Computed values

Task: estimate the HSE06 result for Be substituting for Ge in hexagonal Mn3Ge in P63/mmc (1 in 6) (remark: doubtful: it includes the strain energy of another functional's geometry).
Answer: substitution energy 1.1 eV

Task: estimate the LDA result for the (11-20) surface of ScZrCu4Ga2 in P-6m2 (6.2 Å film) (remark: doubtful: it includes the strain energy of another functional's geometry).
Answer: surface energy 2.0 J/m2